DFT results

## famatinite-type Cu3SbSe4, (100) slab, 5.7 Å thick film
PBE results
density of states within about 0.2 eV of the Fermi level: 0.532 states/eV per atom

## HgBa2CuO4 in P4/mmm, No. 123, Li(Cu) defect, 1 of 4 replaced
PBEsol results
density of states within about 0.4 eV of the Fermi level: 0.086 states/eV per atom

## TaMoSe4 in C2/m, No. 12
optB88-vdW results
remark: doubtful: it includes the strain energy of another functional's geometry
formation energy: -0.71 eV per atom

## TaNb5C6 in P-6, neutral Nb vacancy (site 2 of 4), 36-atom cell, from the pure elements
r2SCAN+rVV10 results
remark: doubtful: it includes the strain energy of another functional's geometry
formation energy: 6.61 eV

## Ga3Al2Sb5 in R3m, No. 160, (11-20) slab, 4.4 Å thick film
SevenNet-0 (machine-learned potential) results
surface energy: 0.32 J/m²

## AgInI4 in P2/m, No. 10, 2D sheet, 2L
HSE06@PBE results
theoretical smallest direct gap: 1.631 eV

## Sn3PtS8 in P-1, No. 2, Sb(S) defect (site 1 of 4), 1 of 16 replaced
HSEsol results
remark: doubtful
theoretical widest gap near the Fermi level: 0.247 eV
net spin moment of the cell: 1 μB

## SnGeSi in P3m1, neutral Ge vacancy (next to 4 Si), 24-atom cell
r2SCAN results
density of states within about 0.4 eV of the Fermi level: 0.179 states/eV per atom